DFT results

When Ge DB with Ge_2O backbonding near the GeO₂/Ge(001) interface (0.9 Å into the Ge from interface 1, total charge +1, reaction: Ge-H + H on an anion → bare Ge + H2) is calculated with r2SCAN + harmonic transition-state theory (remark: one path at one site in one model; only H's modes are counted; no tunnelling; not checked against measurements), the deuterium kinetic isotope effect (kH/kD) for the backward reaction at 125 °C is 1.7 and the deuterium kinetic isotope effect (kH/kD) for the backward reaction at 400 °C is 1.7.

When Bi adatom on free-standing graphene with a hexavacancy (one six-membered ring missing) whose 6 rim atoms are replaced by O is calculated with r2SCAN+rVV10 (remark: not checked against measurements; the top is a crossing of two electronic states), the out-of-plane migration barrier through the layer from the landing site is 1.36 eV.

We ran r2SCAN+rVV10//rev-vdW-DF2 on the loss of one O atom from adsorbed MoOF₄ to the Mo(321) surface, leaving MoF₄* and O* (remark: the same calculation in rev-vdW-DF2 missed its lab check; it probably has a faster way to split; no saddle, as the path falls straight to the products) and found that its barrier along the proposed path, relative to the adsorbed reactant is 0.12 eV and its apparent activation energy along the proposed path, relative to the reactant in the gas phase is -4.96 eV.

When In substituting for Cu at the unstable stacking fault for 1/6[112̄] slip on (111) in cubic Cu (copper) (Fm3̄m) is calculated with PBEsol on r2SCAN geometries (remark: not checked against measurements), the segregation energy at the site closest to the fault plane (negative = bound) is -0.125 eV.

When Pca2_1 Hf₀.₅Zr₀.₅O₂:Ge with 6.25% Ge on the cation sublattice and 3.12% uncompensated O vacancies on the O sublattice (no applied stress, Hf₁₅Zr₁₅Ge₂O₆₂ quasirandom supercell (one configuration), homogeneous reversal via polar-spacer layer interchange) is calculated with LDA (remark: not checked against measurements), the polarisation switching barrier is 52.2 meV per formula unit, the energy difference between the reversed and initial states at fixed dopant positions is 39.2 meV per formula unit and the ½ΔP on switching, c-axis component is 47.4 μC cm⁻².

When the gas-phase reaction Si(NMe2)4 → Si(NMe2)3 + NMe2 is calculated with r2SCAN-D4//PBE0-D3(BJ) (remark: not checked against measurements), the DH_298 (bond dissociation enthalpy) is 373.0 kJ/mol.

We ran TASK on r2SCAN geometries on Si₃Ge (P-4m2) with a substitutional As concentration of 7.5×10²⁰/cm³ (6.25% of Ge lattice sites) (non-SOC calculation, ordered alloy host at its undoped r2SCAN lattice constants, periodic neutral impurity array) (remark: not checked against measurements) and found that its band velocity at the Fermi surface normalized to the undoped band's (corrected for the dopant array's band folding) is 0.99, its spectral weight of the unfolded band at the Fermi surface is 93 %, its As-derived fraction of the band at the Fermi level EF is 4.5 % and its pre-doping band weight on the replaced atom at EF is 1.6 %.

We ran B2GP-PLYP-D3(BJ)//ωB97X-D3(BJ) on gaseous TaHCl⁻ (triplet, anion of: chlorohydridotantalum) (remark: a ground state's spin is unsure) and found that its electronic energy of the quintet relative to the triplet is 0.35 eV.

When an N atom (bonded to N, and to Ru of the surface) of intact adsorbed N2 on Ru(0001) surface with a 1/4 ML p(2×2) oxygen adlayer in hcp hollow sites (adsorbed at a surface density of 0.99 × 10¹⁴ per cm²) is calculated with RPBE ΔSCF on r2SCAN+rVV10 geometries, the N 1s XPS peak position on a Fermi-referenced binding-energy scale calibrated with one measured line is 400.08 eV.

When gaseous SiH3(CF3) (name: (trifluoromethyl)silane) is calculated with ωB97M-V//ωB97X-D3(BJ) (remark: the ion is at best metastable), the electron affinity (adiabatic) is -0.49 eV.

When the CsCl-type NiAl(110) / one sheet of 2H-TaS2 / CsCl-type NiAl(110) junction (listed from the bottom up, matched at 4:5:4 surface cells, strained by up to 1.4%, each crystal's close-packed rows turned from the last one's by 25° then 25°, taking the sheet's zigzag rows) is calculated with r2SCAN+rVV10 (remark: an idealized interface), the interlayer spacing (between the 2H-TaS2 and the upper NiAl) is 2.27 Å, the shortest S-Al distance (between the 2H-TaS2 and the upper NiAl) is 2.51 Å, the shortest S-Ni distance (between the 2H-TaS2 and the upper NiAl) is 2.23 Å and the shortest Ta-Al distance (between the 2H-TaS2 and the upper NiAl) is 3.80 Å.

When the gas-phase reaction Si(CH3)3(NHSi(CH3)3) + Si(O)(OSiH3)3 → Si(CH2)(CH3)2(NHSi(CH3)3) + Si(OH)(OSiH3)3 (second reactant: a molecular model of a non-bridging oxygen, which is an Si-O radical; surface modeled: silica) is calculated with transition-state theory with Eckart tunneling on ωB97M-V//ωB97X-D3(BJ) (remark: not checked against measurements; overstated, as the saddle lies below the reactants), the base-10 logarithm of the high-pressure-limit probability of reaction per collision at 100 °C is -5.1, the base-10 logarithm of the high-pressure-limit probability of reaction per collision at 200 °C is -5.8, the base-10 logarithm of the high-pressure-limit probability of reaction per collision at 300 °C is -6.3 and the base-10 logarithm of the high-pressure-limit probability of reaction per collision at 400 °C is -6.6.

When an O atom (neighbours Ga at 1.90 Å (which has 4 O), Zn at 1.98 Å (4 O), Zn at 2.05 Å (4 O), Zn at 2.10 Å (4 O); 1.75 Å from the defect) at an O vacancy (charge +2; the missing O was bonded to 2 Ga and 2 Zn; nearest metals Ga at 1.8 Å, Zn at 2.3 Å, Zn at 2.6 Å, Ga at 2.6 Å and Zn at 3.0 Å) in Ga-Zn-O in the amorphous phase (Ga:Zn at. ratio 2:1) is calculated with LAK on r2SCAN geometries (remark: such values missed their lab check; a learned potential made the glass; includes a lasting rearrangement of the glass), the NQCC C_Q for ¹⁷O is -5.60 MHz and the quadrupole asymmetry parameter η is 0.64.

We ran TASK on r2SCAN geometries on GaAs (F-43m) with Te replacing 3.7% of the As atoms (8.1×10²⁰ cm⁻³) (periodic neutral impurities, r2SCAN lattice of the undoped host, spin-orbit coupling neglected) (remark: not checked against measurements; the sampled k-points may miss some valleys) and found that its Fermi energy EF above the conduction-band minimum (CBM) is 0.655 eV.

When the reaction [In(H₂O)₆]³⁺ + C₃H₄N₂ ⇌ [In(C₃H₄N₂)(H₂O)₅]³⁺ + H₂O in aqueous solution (ligand, in any protonation state: imidazole) is calculated with ωB97M-V/SMD//B3LYP-D4 with no outer waters (remark: this method missed its lab check; the method's mean absolute error on like measurements is 8.1 log units), the log10 of the stability constant at 25 °C is 6.7 and the standard-state reaction Gibbs free energy (25 °C) is -38.2 kJ/mol.

When rhombohedral Sr₃Ag₂ intermetallic (R3̄) (r²SCAN geometry) is calculated with PBEsol, the mean Fermi velocity vF is 3.65 ×10⁵ m/s.

We ran r2SCAN ΔSCF on r2SCAN+rVV10 geometries on AlN(0001), with OH on three in four of the top Al atoms and H2O on the rest (remark: its lab check passed, but had no case like this; the slab has an unscreened polarization field; the surface is metastable, as it has a lower form) and found that its EB(N 1s) (interior site ~5 Å deep, E_vac = 0, calibrated to one experimental line) is 401.79 eV.

When gaseous HfF(NMe2) (name: (dimethylamido)fluorohafnium) is calculated with ωB97X-D3(BJ), the R_Hf–F is 1.900 angstrom, the R_Hf–N is 1.984 angstrom and the ∠F–Hf–N is 125 °.

We ran r2SCAN molecular dynamics on the recoil ejection of Cl from the surface of (100) face of Si₀.₅Ge₀.₅ with a dimer reconstruction of 2×1 periodicity and one chemisorbed chlorine per dimer atom (single recoil event of 5.278 eV, Cl knocked outward at 0° to the surface normal, starting 0.11 Å below the highest atom, 1 Cl-Si bond to the substrate, 1.22 nm² supercell at 0 K) and found that its maximum restoring force on the Cl atom is 2.86 eV/Å, its vertical rise Δz of Cl at maximum force is 0.52 angstrom, its off-normal flight angle at the point of Cl escape is 22 °, its parallel kinetic energy E∥ of Cl on clearing the surface is 0.07 eV, its slab KE as Cl clears the surface is 0.45 eV and its greatest atomic displacement in the substrate at the instant the recoiling Cl escapes is 0.53 angstrom.

We ran LAK ΔSCF on r2SCAN geometries on an O atom (bonded to 4 Hf at 2.06 to 2.57 Å; 4.3 Å into the monoclinic HfO2(010) from the electrode's outer plane) in a stack of monoclinic HfO₂(010) film with W(110) top and bottom electrodes and 5.6 × 10¹⁴ cm⁻² of extra oxygen (remark: atoms' shifts narrowly missed their lab check; one small model of the interface; the shift's zero is unsure by a few tenths of an eV) and found that its EB − ⟨EB⟩ for O 1s (average taken in monoclinic HfO₂(010), 3–5.5 Å from the metal) is 0.00 eV.

When an isolated pair of neutral Si and Sc atoms (lowest electronic state found, spin-unrestricted) is calculated with scalar-relativistic MP2 (remark: unlike r2SCAN's), the N↑ − N↓ at 0.9 Å separation is 1 and the N↑ − N↓ at 2.2 Å separation is 3.

When V_O + 2 Cl near the a-Al₂O₃/a-InGaZnO₄ interface (0.2 Å into the a-InGaZnO₄ from interface 1) is calculated with HISS (remark: one site in one model; a metastable level in HSE06; the same calculation in HSE06 missed its lab check), the ε(+1/0) − E_VBM, a-InGaZnO₄ is 1.63 eV.

We ran PBEsol + Boltzmann transport with a constant mean free path on LiPdGa2 (Fm-3m) (r2SCAN structure) (remark: not checked against measurements) and found that its transverse orbital magnetoresistance Δρ/ρ at Bλ = 100 T nm (averaged over three axes) is 0.88 %, its transverse orbital magnetoresistance Δρ/ρ at Bλ = 1000 T nm (averaged over three axes) is 23 %, its relative resistivity change from orbital motion in a longitudinal magnetic field, averaged over three axes at Bℓ = 100 T nm is 0.72 % and its relative resistivity change from orbital motion in a longitudinal magnetic field, averaged over three axes at Bℓ = 1000 T nm is 19 %.

When CH₃CCH_ads on iridium (111) is calculated with optB88-vdW//rev-vdW-DF2 (remark: the same calculation in rev-vdW-DF2 missed its lab check), the surface binding energy of the adsorbate, Eb (negative if bound) is -2.91 eV and the energy of formation from CH₄(g) and H₂(g) is 1.86 eV.

When gaseous InH2(OMe)⁺ (doublet, cation of: dihydrido(methoxo)indium) is calculated with ωB97X-D3(BJ), the net atomic charge of indium in the Hirshfeld scheme is 0.82 e, the net Hirshfeld charge on each monatomic H ligand of the central In is -0.05 e, the methoxy group Hirshfeld charge q(OMe) is 0.28 e, the spin population (Hirshfeld) of the indium atom is 0.01, the Hirshfeld spin density on each terminal H of the central In atom is 0.01 and the Hirshfeld spin population of the methoxide ligand is 0.98.

When a W atom (bonded to O and 4 F, and to O of the surface) of intact adsorbed WOF4 on (101) surface of α-cristobalite SiO₂ with a single-silanol density of 4.9 nm⁻² (adsorbed at a surface density of 0.61 × 10¹⁴ per cm²) is calculated with r2SCAN+rVV10, the W–O bond length is 1.68 angstrom, the minimum W–F bond length is 1.85 angstrom, the longest W–F bond is 1.88 angstrom, the adsorbate–surface W–O bond length is 2.34 angstrom and the height z (z = 0 at the top heavy atom of the adsorbate-free surface) is 2.2 angstrom.

When a Mg substitutional on Al (Mg_Al) in tetragonal TiAl₃ (titanium trialuminide) (I4/mmm) (energetically preferred site among the inequivalent ones) is calculated with RPBE on r2SCAN geometries (remark: not checked against measurements), the dissolution energy of Mg with elemental bulk Mg and Al as reference states is 0.96 eV.

When the gas-phase protolysis Cu(hfac)(vtms) + HCl → Cu(vtms)Cl + Hhfac (Hhfac: hexafluoroacetylacetone (enol), hfac: hexafluoroacetylacetonate, vtms: vinyltrimethylsilane, SiC5H12) is calculated with ωB97M-V//ωB97X-D3(BJ), the Eckart κ(T) for the highest transition state at T = 100 °C is 1, the Eckart κ(T) for the highest transition state at T = 200 °C is 1, the Eckart κ(T) for the highest transition state at T = 300 °C is 1 and the Eckart κ(T) for the highest transition state at T = 400 °C is 1.

We ran PBEsol ΔSCF on r2SCAN geometries on a F interstitial adjacent to a C substitutional (Fᵢ–C_Ge) in diamond-cubic germanium (at the measured lattice, charge -1, atom: C with 4 Ge at 2.08 to 2.13 Å and 1 F at 2.67 Å, part of the defect) (remark: such values missed their lab check; one k-point can split like atoms by about 0.3 eV; less sure, as charge may have moved towards the hole) and found that its ΔEB(C 1s) relative to C_Ge (q = 0) is -0.38 eV.

We ran r2SCAN on a silicon dangling bond back-bonded to three carbon atoms near the interface of SiO₂ with the (11̄00) face of 4H-SiC (site 0.3 Å into 4H-SiC from slab interface 1) (remark: one site in one model; the same calculation in HSE06 failed its lab check) and found that its effective correlation energy U for defect charge q = 0 is 1.45 eV.

When lacunar spinel GaTa₄Se₈ (r²SCAN geometry) is calculated with r2SCAN+SOC, the ρ₀λ product (constant mean free path approximation) is 60.1 ×10⁻¹⁶ Ω m².

When Ru_6 on single-layer WSe₂ (minimum-energy configuration found, non-reacted with the surface) is calculated with rev-vdW-DF2 (remark: the same calculation in r2SCAN+rVV10 missed its lab check; its magnetic state differs between methods), the energy gain per atom on clustering of isolated adatoms (positive if clustering is favourable) is 1.77 eV, the energy required to detach a single atom from the cluster onto the bare surface as an isolated adatom is 2.22 eV, the formation energy per atom relative to the bulk metal is 2.88 eV, the cohesive energy per atom of the adsorbed cluster, including its bonding to the surface, vs. free atoms (positive = bound) is 4.28 eV and the energy to split into supported clusters of 3 and 3 atoms is 4.24 eV.